DFT results

* cubic NaBaSrO6I (F-43m): HSEsol (remark: doubtful: the cell and its end members may not have kept one structure) excess enthalpy over a mechanical mixture of Fm-3m NaBa2O6I and Fm-3m NaSr2O6I 6.218 meV per atom